Calculated properties

1. Si2H6* + Br* → SiH3SiH2* + HBr* on Si-terminated tetragonal WSi2(112): r2SCAN+rVV10//rev-vdW-DF2 (remark: not checked against measurements) reaction energy (each species adsorbed separately) 0.66 eV
2. the gas-phase dissociative electron attachment e⁻ + GaCl2(OH) → GaCl2 + OH⁻: PBE0-D3(BJ)//ωB97X-D3(BJ) (remark: not checked against measurements) thermochemical threshold energy at 0 K 2.48 eV